r2SCAN ΔSCF gives a Ga atom (with a share of the trapped electrons; neighbours O at 1.84, 1.89 and 1.93 Å; nearest metal Ga at 2.49 Å; 1.61 Å from the defect) at an O vacancy (charge 0; the missing O was bonded to 3 Ga; nearest metals Ga at 1.6 Å, Ga at 1.6 Å, Ga at 3.0 Å, Ga at 3.1 Å and Ga at 3.8 Å) in amorphous Ga2O3 (remark: not checked against measurements; a learned potential made the glass) a Ga 2p core-level binding energy shift relative to the Ga average in the defect-free film of -0.37 eV.
LAK ΔSCF on r2SCAN geometries predicts that a Ga atom (neighbours O at 1.81, 1.84 and 1.92 Å; H at 1.64 Å; nearest metal Zn at 3.05 Å; 1.64 Å from the defect) at an O vacancy holding two H (charge 0; as two H on metals; the missing O was bonded to 1 In, 1 Ga and 2 Zn; nearest metals Ga at 1.9 Å, Zn at 2.2 Å, In at 2.4 Å, Zn at 2.5 Å and Ga at 3.5 Å) in amorphous InGaZnO4 (cooled at 3 K/ps) (remark: not checked against measurements; a learned potential made the glass) has a Ga 2p core-level binding energy shift relative to the Ga average in the defect-free film of -0.04 eV.
HSE06 ΔSCF on r2SCAN geometries gives a Ga atom (with a share of the trapped electrons; neighbours O at 1.90, 1.91 and 1.95 Å; nearest metal Zn at 2.36 Å; 3.81 Å from the defect) at an O vacancy holding one H (charge -1; as H on metal; the missing O was bonded to 2 In, 1 Ga and 1 Zn; nearest metals Ga at 1.8 Å, In at 1.9 Å, Zn at 2.6 Å, In at 3.0 Å and Ga at 3.6 Å) in amorphous In-Ga-Zn-O (In:Ga:Zn = 1:3:2) (remark: not checked against measurements; a learned potential made the glass; it may ionize in a larger cell; metals trap two of the electrons, and in HSE06 such forms are almost never as stable as charge +1; without the cell's charged background, about 0.2 eV higher per unit of positive charge) a Ga 2p core-level binding energy shift relative to the Ga average in the defect-free film of -1.42 eV.
HSE06 ΔSCF on r2SCAN geometries predicts that a Ga atom (neighbours O at 1.82, 1.84, 1.86 and 1.89 Å; nearest metal Ga at 2.94 Å) in amorphous In-Ga-Zn-O (In:Ga:Zn = 4:2:3) (quenched structure 6, no defects) (remark: not checked against measurements; a learned potential made the glass) has a Ga 2p core-level binding energy shift relative to the Ga average in the defect-free film of 0.13 eV.
r2SCAN ΔSCF gives the complex formed by a substitutional Ga impurity at the Al site and a N monovacancy (Ga_Al–V_N) in wurtzite AlN (charge -1, atom: Ga with 3 N at 2.01 to 2.04 Å, part of the defect) (remark: such values missed their lab check, which had only other elements) a Ga 2p core-level binding energy shift relative to substitutional Ga on the Al site in charge state 0 of -1.42 eV, an initial-state term of ΔEB(Ga 2p) (reference: Ga on the Al site, defect charge 0) of -0.95 eV and a core-hole screening contribution to the Ga 2p binding-energy shift with respect to substitutional Ga_Al with charge 0 of -0.47 eV.
LAK ΔSCF on r2SCAN geometries predicts that a Ga atom (neighbours O at 1.80, 1.86 and 1.89 Å; H at 1.63 Å; nearest metal Ga at 2.83 Å; 1.63 Å from the defect) at an O vacancy holding two H (charge 0; as two H on metals; the missing O was bonded to 1 In and 2 Ga; nearest metals Ga at 1.9 Å, Ga at 2.0 Å, In at 2.2 Å, In at 3.2 Å and Ga at 3.2 Å) in In-Ga-O in the amorphous phase (In:Ga at. ratio 1:1) (remark: not checked against measurements; a learned potential made the glass) has a Ga 2p core-level binding energy shift relative to the Ga average in the defect-free film of -0.09 eV.
PBEsol ΔSCF on r2SCAN geometries predicts that Se on N's site in wurtzite GaN in P63mc (charge +1, atom: Ga with 3 N at 1.91 Å and 1 Se at 2.32 Å, 2.3 Å from the defect) (remark: such values missed their lab check, which had only other elements) has a Ga 2p BE shift vs. pristine crystal of 0.67 eV.
LAK ΔSCF on r2SCAN geometries predicts that a Ga atom (neighbours O at 1.80, 1.81 and 1.87 Å; H at 1.65 Å; nearest metal Zn at 2.64 Å; 1.65 Å from the defect) at an O vacancy holding one H (charge +1; as H on metal; the missing O was bonded to 2 Ga and 2 Zn; nearest metals Ga at 1.9 Å, Zn at 2.1 Å, Zn at 2.5 Å, Ga at 3.0 Å and Zn at 3.1 Å) in amorphous In-Ga-Zn-O (In:Ga:Zn = 1:3:6) (remark: not checked against measurements; a learned potential made the glass; without the cell's charged background, about 0.2 eV higher per unit of positive charge) has a Ga 2p core-level binding energy shift relative to the Ga average in the defect-free film of -0.20 eV.